First-principles data

Calculations on Mn2CuAl5 (space group Amm2) with DFT-PBEsol yield a magnetization M of 0.51 μB per atom.
With vdW-DF-cx, we obtain for Ti3VTe6 (space group R-3) a magnetization M of 0.33 μB per atom.
Calculations on Ni3PtAg5 (space group Imm2) (AFM, alternating (100) planes) with vdW-DF-C09 (remark: doubtful: a label or description may not fit the structure that was computed) yield a magnetization M of 0.00 μB per atom.
Calculations on Fe7Ga (space group I4/mmm) with AM05+SOC yield a magnetization M of 1.95 μB per atom.
Calculations on Hf3Co4Al (space group R-3m) (with the lattice vectors of Hf3Ru4Al) with v2-sregTM yield a magnetization M of 0.38 μB per atom.
Calculations on CsCrSb2S7 (space group C2) (parallel spins) with SCAN0 yield a magnetization M of 0.27 μB per atom.
Calculations on NbCrP (space group P-62m) with DFT-PBEsol yield a magnetization M of 0.05 μB per atom.
Calculations on SmIn2O4Cl (space group P4/mmm) with SOGGA yield a magnetization M of 0.58 μB per atom.